First-principles data

formula & space group & functional & result \\
\hline
Sr4PdO6 & R-3c & r2SCAN & effective mass of electrons in the (001) plane 3.1 m₀; conduction-band effective mass along c 3.8 m₀ \\
cesium indium titanium bromide (CsIn₂TiBr₆) & Cm & r²SCAN+U+rVV10 & conduction-band effective mass along b 12 m₀; electron effective mass at 2° from the c axis 48 m₀ \\
ThFeAsN & P4/nmm & r2SCAN & effective mass of electrons in the (001) plane 0.54 m₀; conduction-band effective mass along c 2.1 m₀ \\
manganese scandium indium sulfide (MnScInS₃) & Cmcm & r2SCAN & effective electron mass in the a direction 0.94 m₀; conduction-band effective mass along c 1.4 m₀; conduction-band effective mass along b 2.0 m₀ \\
lanthanum silver oxide (LaAgO₃) & Pbcm & r2SCAN & conduction-band effective mass along c 1.5 m₀; effective electron mass in the a direction 4.5 m₀; conduction-band effective mass along b 21 m₀ \\
KTl3Br4 & Cmmm & r²SCAN+rVV10 & conduction-band effective mass along c 0.29 m₀; effective electron mass in the a direction 0.29 m₀; conduction-band effective mass along b 0.82 m₀ \\
As₃NaO₁₂Sn₂ & R3̄c & r2SCAN & effective mass of electrons in the (001) plane 0.34 m₀; conduction-band effective mass along c 0.41 m₀ \\
SrLaMnWO6 & I-4 & r²SCAN+U & effective mass of electrons in the (001) plane 2.9 m₀; conduction-band effective mass along c 2.9 m₀ \\
C12H8FeMoN2O4 & P21/m & r²SCAN+rVV10 & conduction-band effective mass along b 7.6 m₀; conduction-band effective mass along c 9.6 m₀; effective electron mass along a* 22 m₀ \\
O₇P₂Yb₂ & C2/m & r2SCAN & electron effective mass at 16° from the a axis 0.62 m₀; conduction-band effective mass along b 0.69 m₀; electron effective mass at 16° from the normal to the ab plane 0.73 m₀ \\
titanium vanadium oxide (Ti₂V₂O₇) & C2/m & r²SCAN+U & electron effective mass at 13° from the normal to the ab plane 2.9 m₀; electron effective mass at 13° from the a axis 22 m₀ \\
C18H12Cl4 & P21/c & r²SCAN+rVV10 & conduction-band effective mass along b 3.5 m₀; conduction-band effective mass normal to the (001) plane 4.2 m₀; effective electron mass in the a direction 5.7 m₀ \\
FH₅NO₃P & P1̄ & r²SCAN+rVV10 & electron effective mass along a direction 15° from [111̄] 0.51 m₀; electron effective mass along a direction 13° from [11̄0] 0.52 m₀; electron effective mass along a direction 16° from [101] 0.54 m₀ \\
I₂O₂Sr₃ & C2/m & r²SCAN+rVV10 & conduction-band effective mass along b 0.50 m₀; electron effective mass at 3° from the c axis 0.51 m₀; electron effective mass m* along a direction tilted 3° from the reciprocal axis a* 0.86 m₀ \\
zirconium molybdenum oxide (ZrMoO₄) & I4₁/amd & r²SCAN+U & effective mass of electrons in the (001) plane 0.78 m₀; conduction-band effective mass along c 8.6 m₀ \\
barium iridium fluoride (BaIrF₆) & R3̄ & r2SCAN & effective mass of electrons in the (001) plane 34 m₀; conduction-band effective mass along c 23 m₀ \\
Li2BeI4 & I-42m & r²SCAN+rVV10 & effective mass of electrons in the (001) plane 0.53 m₀; conduction-band effective mass along c 0.63 m₀ \\
sodium magnesium tin chloride (NaMgSnCl₆) & P3̄1c & r²SCAN+rVV10 & effective mass of electrons in the (001) plane 1.3 m₀; conduction-band effective mass along c 2.7 m₀ \\
CaF2 & Pnma & r2SCAN & conduction-band effective mass along b 0.64 m₀; conduction-band effective mass along c 0.67 m₀; effective electron mass in the a direction 0.72 m₀ \\
Ag3B5O9 & P212121 & r2SCAN & conduction-band effective mass along b 0.76 m₀; conduction-band effective mass along c 0.87 m₀; effective electron mass in the a direction 0.90 m₀ \\
lead titanium oxide (Pb₅Ti₅O₁₄) & P1 & r²SCAN+U & electron effective mass along a direction 12° from [11̄0] 1.2 m₀; electron effective mass at 13° from the c axis 1.9 m₀ \\
Ba₂ClP & R3̄m & r²SCAN+rVV10 & effective mass of electrons in the (001) plane 0.49 m₀; conduction-band effective mass along c 0.46 m₀ \\
cesium barium titanium fluoride (CsBa₂Ti₂F₁₁) & I4̄m2 & r²SCAN+U & effective mass of electrons in the (001) plane 29 m₀ \\
InTe & C2/m & r²SCAN+rVV10 & electron effective mass at 5° from the c axis 0.28 m₀; electron mass transverse to that direction 0.15 m₀ \\